Within r2SCAN+rVV10 on rescaled rev-vdW-DF2 geometries, a single Cl_Si defect 4.4 Å beneath the Si-terminated t-MoSi2(112) surface (remark: the same calculation in rev-vdW-DF2 missed its lab check on pure metals) is found to have a formation energy of substitutional Cl on the Si site relative to HCl(g) − 1/2 H2(g) and Si(s) of 4.04 eV.
The reaction N-MoF5* + N2H4 → N-MoF4(NHNH2)* + HF (co-reactant's ligand exchange; following N-H* + MoF6 → N-MoF5* + HF; the grafted Mo is bonded to one N of the surface; one surface proton has also moved) on β-Si3N4(0001) bearing 6.0 NH2 groups and 6.0 NH groups per nm² (surface cell area 1.50 nm²) was studied in ωB97M-V//r2SCAN+rVV10 (remark: not checked against measurements), where its adsorption energy before reaction (negative if bound) equals -0.80 eV and its overall reaction energy at the best site found, separated reactants to separated products equals 0.09 eV.